Calculated properties

* ordered In0.5Ga0.5As0.5P0.5 (space group P-4m2, no. 115), under uniaxial strain of +0.75% in the [001] direction: r2SCAN+D3(BJ)-ATM E_strained − E_unstrained 0.318 meV/atom, applied uniaxial stress (σ > 0 for tension) 0.571 GPa
* RbTaF6 (space group Fm-3m): GGA-PBEsol ⟨ε∞⟩ 1.709, n∞ (orientational average) 1.307, birefringence (ne − no) 0.000
* Ca2Ag3Ga (space group Cm): r²SCAN λ 0.423, electron mean free path (EMFP) at 300 K 5.692 nm
* D03 Fe3Ga, +4.5% [001]/[110] shear strain: LDA magnetic moment per atom 1.5 μB/atom
* Cd3Zn3S4Te2 (space group P3m1, no. 156): GGA-PBEsol (remark: without LO-TO splitting) highest optical phonon frequency at Γ 325 cm⁻¹
* Mo2InC (space group P-6m2, no. 187): GGA-PBEsol bulk resistivity at room temperature 32 μΩ·cm
* MoAu3Zn2 (space group P4/mmm): PBEsol+DMFT highest long-lived on-site d-electron moment in the paramagnetic (PM) phase 0.225 μB, largest unscreened (instantaneous) d-shell local moment 1.842 μB, quasiparticle mass renormalisation 1.135
* AgNi2VS4 (space group P-42m, no. 111), under uniaxial strain of -1.2% in the [110] direction: GGA-PBEsol frequency of the lowest Γ-point optical mode (negative values denote imaginary frequencies) 63.40 cm⁻¹